PET-OMat-S (machine-learned potential) gives BaMgAu2Zn [F222] (F222 order) an enthalpy of formation of -0.58 eV/atom.

HSE06 hybrid DFT gives monoclinic Ag2SbAlTe4 [C2] an effective mass of electrons of 0.53 m₀.

AM05 predicts that monoclinic Hf6AlGa2N3 [C2/m] has an electronic density of states near the Fermi level (within about 0.4 eV) of 0.341 states/eV per atom.

HSE06 hybrid DFT gives tetragonal UPd5Al2 [I4/mmm] a calculated energy gap of 0.00 eV.